Computed values

Au₅In₆Sb₄ in P1, no. 1, neutral V_{Au} center (site 4 of 5), 30 atoms per supercell
functional: GGA-PBEsol
electronic density of states near the Fermi level (within about 0.4 eV): 0.403 states/eV per atom

Ta₄Mn₅Al in P4/mmm, no. 123, neutral V_{Ta} center (8-fold site), vs. pure elements, 40 atoms/cell
functional: SOGGA
remark: doubtful: it includes the strain energy of another functional's geometry
energy of formation: 5.42 eV